Simulation summary

Calculations on tetragonal TaNb6 (I4/mmm, tetragonal) (biaxially strained by +2.4% in the (001) plane, cell otherwise fixed) with MACE-MPA-0 (machine-learned potential) yield an elastic strain energy of 21.67 meV per atom and an average in-plane normal stress (+ tensile, − compressive) of 7.356 GPa.
With r2SCAN meta-GGA, we obtain for SrTlO6I (P312) (-2% uniaxial strain along [1-100]) a calculated electronic band gap of 2.22 eV.
With DFT (PBEsol), we obtain for tetragonal Tl2CuCl2Br2 (I4/mmm, tetragonal) (+2% (110) biaxial strain) a cell volume per atom of 26.8 Å^3/atom.
With DFT (PBEsol), we obtain for Ba2CaO3 (P-3m1) an E_form of -2.71 eV per atom.
Calculations on tetragonal Fe4Cd3Ge (P4/mmm, tetragonal) with DFT-LDA yield a magnetic moment per atom of 0.86 μB per atom.
With N12, we obtain for rhombohedral CAl4Cl6O (R3m, rhombohedral) (external pressure of 2 GPa) a calculated electronic band gap of 2.44 eV.
With r2SCAN meta-GGA, we obtain for orthorhombic Pt5Ni (Cmmm, orthorhombic) an E_form of -0.06 eV per atom.
With HSE06 hybrid DFT, we obtain for Sr2PtGe (R3m) a mean density of states in a window of roughly ±0.2 eV centred on EF of 0.567 states/eV per atom, a Hill-averaged shear modulus GH of 10.31 GPa, a VRH Young's modulus of 26.82 GPa, an elastic stiffness coefficient c11 of 74.84 GPa, an elastic stiffness coefficient c12 of 25.19 GPa and an elastic stiffness coefficient c13 of 5.00 GPa.
Calculations on tetragonal Fe3Co4Si (I4/mmm, tetragonal) with DFT (PBEsol) yield an E_form of -0.20 eV per atom.
With r2SCAN meta-GGA, we obtain for tetragonal ErCoC (P42/mmc, tetragonal) (+0.8% uniaxial strain parallel to [100]) (remark: doubtful: the cells may be in different spin or electronic states, so their differences needn't come from the stated change) a magnetic moment per atom of 1.33 μB per atom.
Calculations on Rb2InBiCl6 (R3) with MACE-MPA-0 (machine-learned potential) yield an elastic stiffness coefficient c44 of 7.98 GPa, a Poisson's ratio from the Hill-averaged bulk and shear moduli of 0.341, a longitudinal wave velocity of the polycrystalline aggregate of 2.693 km s⁻¹, a shear sound speed (polycrystalline) of 1.322 km s⁻¹ and a θD from the mean sound velocity of 132.2 K.
Calculations on orthorhombic V4CdO10 (Amm2, orthorhombic) with HSE06 hybrid DFT yield a maximum local spin moment of 0.770 Bohr magnetons.